Computed values

CaO₈TiV₂ (I-4m2) by MGGAC → electron effective mass 1.20 m_0